{"formula": "1 ML H(fcc)/Ru(0001)", "case": "Hf atom (in C12H33HfN4, which has no bond to the surface; bonded to 4 N) of reacted Hf(NEtMe)4 (turned into C12H33HfN4 (with H from the slab, with no bond to the surface)), coverage = 0.63/nm2", "xc": "r²SCAN on r²SCAN+rVV10 geometries", "remark": "other products may be lower", "ground-state Bader charge of Hf [e]": 2.29}
{"formula": "pristine monoclinic HfO₂(001)", "case": "surface Hf atom (bonded to 6 O, and to N of the adsorbate; 0.6 Å below the adsorbate-free surface's top heavy atom) beside intact adsorbed HfCp(NMe2)3, coverage = 0.95/nm2", "xc": "r²SCAN on r²SCAN+rVV10 geometries", "remark": "the surface is metastable, as it has a lower form; partly dissociated, with a bond stretched by over 18%; a bond of the surface opens", "ground-state Bader charge of Hf [e]": 2.62, "Hf Bader charge (core-hole state, incl. hole charge) [e]": 2.72}
{"formula": "HfO₂ (amorphous) contacted on both sides by TiN(001)", "case": "Hf atom (bonded to 5 O at 2.01 to 2.43 Å and 2 N at 2.12 to 2.50 Å; bonded to the added N; 2.6 Å into the amorphous HfO2 from the electrode's outer plane) at interstitial N (2.2 Å into the amorphous HfO2 from the electrode's outer plane) in a stack", "xc": "r2SCAN meta-GGA", "remark": "one small model of the interface; the stack has a lower, rebuilt form; includes a wider rearrangement of the stack", "ground-state Bader charge of Hf [e]": 2.62, "occupancy gain of the atom carrying the core hole (states within about ±1 eV of EF)": 0.23}
{"formula": "monoclinic zirconium(IV) oxide", "sg": "#14", "case": "hafnium at the zirconium position paired with aluminum at the zirconium position, charge -1, atom: Hf with 7 O at 2.04 to 2.25 Å, part of the defect", "xc": "r2SCAN meta-GGA", "ground-state Bader charge of Hf [e]": 2.64}